r²SCAN+rVV10 gives tetrakis(dimethylamido)molybdenum adsorbed on a full inhibitor layer of acetylacetone (enol) (bound by Hacac → C5H7O2* + ½ H2; 2.7 per nm²), less one molecule per cell, on clean tungsten (110) surface (1.48 nm² cell) (remark: it binds more strongly between the inhibitors) a shortest H–W distance between the molecule and the surface (H in the molecule, W in the surface) of 2.34 Å, a precursor Mo height above the top non-hydrogen atom of the undisturbed layer of 2.5 Å and a Bader charge of the adsorbate of 0.27 e.